Task: estimate the PBEsol+D3(BJ) result for neutral O_i in Al1 Ga5 N6 (Pm) (vs. pure elements, 24 atoms/cell) (remark: doubtful: it includes the strain energy of another functional's geometry).
Answer: formation energy 1.29 eV

Task: estimate the PBEsol result for neutral V_Gd in Fe2 Gd1 (Fd-3m) (24-atom supercell, Fe-rich conditions).
Answer: formation energy 2.13 eV

Task: estimate the PBEsol result for neutral V_Sn in Cu1 Pd5 Sn2 (Pbam) (vs. pure elements, 32 atoms/cell).
Answer: formation energy 2.58 eV

Q: What does PBEsol give for neutral V_Mg in Fe2 Mg1 (Fd-3m) (24-atom supercell, Mg-rich conditions)?
A: The formation energy is 2.71 eV.

Task: estimate the r2SCAN+rVV10 result for neutral V_Nb in Nb2 Ni1 Si2 (Immm) (vs. pure elements, 35 atoms/cell).
Answer: formation energy 3.91 eV

Task: estimate the r2SCAN+SOC result for neutral Sb_i in Sb2 Sc1 Y1 (P-3m1) (vs. pure elements, 36 atoms/cell) (remark: doubtful: it includes the strain energy of another functional's geometry).
Answer: formation energy 2.62 eV

Task: estimate the LDA result for neutral V_Ge (site 3 of 6) in Ge3 Si1 (P-1) (32-atom supercell, Si-rich conditions) (remark: doubtful: it includes the strain energy of another functional's geometry).
Answer: formation energy 2.41 eV

Q: What does PBEsol give for neutral V_H in Fe1 H6 Mg2 (Fm-3m) (vs. pure elements, 36 atoms/cell)?
A: The formation energy is 1.49 eV.

Q: What does MACE-MPA-0 (machine-learned potential) give for a neutral La-on-Zr antisite in La2Zr2O5Te2 (I4/mmm) (33-atom cell, from the pure elements)?
A: The formation energy is -0.75 eV.

Task: estimate the LDA result for neutral V_Zn (site 4 of 4) in S1 Se6 Zn7 (Imm2) (vs. pure elements, 28 atoms/cell) (remark: doubtful: it includes the strain energy of another functional's geometry).
Answer: formation energy 3.42 eV

Q: What does PBEsol give for neutral V_Se (next to 4 Zn) in Mg1 Se5 Zn4 (I-4) (vs. pure elements, 30 atoms/cell)?
A: The formation energy is 3.61 eV.

Q: What does rev-vdW-DF2 give for a neutral Br vacancy in Li2HfBr6 (P-31m) (27-atom cell, from the pure elements)?
A: The formation energy is 3.95 eV.